{"formula": "low-cristobalite SiO2(101) carrying 4.9 single (Q³) SiOH groups per 100 Å²", "case": "reaction O-SiH(NMe2)2* + MeOH → O-SiH(NMe2)(OMe)* + HNMe2 (co-reactant's ligand exchange; following O-H* + SiH(NMe2)3 → O-SiH(NMe2)2* + HNMe2; the grafted Si is bonded to one O of the surface), computational cell spanning 1.63 nm^2", "xc": "HSE06-D3(BJ)//r2SCAN+rVV10 with a ωB97M-V cluster correction", "remark": "not checked against measurements", "adsorption energy before reaction (negative if bound) [eV]": -0.78, "reaction energy (from the separated reactants to the separated products) [eV]": -0.41, "reaction energy (from the separated reactants to the adsorbed products, before desorption) [eV]": -0.82, "desorption energy of the gaseous product [eV]": 0.42}
{"formula": "β-Si3N4(0001) slab covered with 6.0 Cl/nm² and 6.0 NH/nm²", "case": "etch step (*N)SiCl3 + HF(g) → *NH + SiCl3F(g) (HF breaking the last Si-N back bond; once the site has reacted with 2 HCl), lateral cell size: 1.50 nm²", "xc": "HSE06-D3(BJ)//r2SCAN+rVV10 with a ωB97M-V cluster correction", "remark": "not checked against measurements; includes the strain of a crowded layer", "adsorption energy before reaction (negative if bound) [eV]": -0.21, "reaction energy (from the separated reactants to the separated products) [eV]": -1.42, "reaction energy (from the separated reactants to the adsorbed products, before desorption) [eV]": -1.99, "desorption energy of the gaseous product [eV]": 0.57}
{"formula": "fluorinated In2O3(111) surface of the bixbyite phase at a F coverage of 3.4 nm⁻²", "case": "ligand transfer F* + SnCl4 → Cl* + SnFCl3, which hands Cl to a top In atom (originally bonded to 3 O and 3 F), in-plane supercell area: 1.78 nm2", "xc": "RPBE//r2SCAN+rVV10", "remark": "not checked against measurements; the reagent may bind far more strongly at the surface's O", "adsorption energy before reaction (negative if bound) [eV]": 0.14}
{"formula": "Ge(110), with one H on each top Ge atom", "case": "etch step (*Ge)(*GeH)2GeH + CF2(g) → (*Ge)(*GeH)GeH-CF2-*GeH (CF2 inserting into the Ge-Ge chain bond), 1.36 nm² cell", "xc": "r2SCAN+rVV10", "remark": "not checked against measurements", "adsorption energy before reaction (negative if bound) [eV]": -0.17, "reaction energy (from the separated reactants to the product) [eV]": -1.31}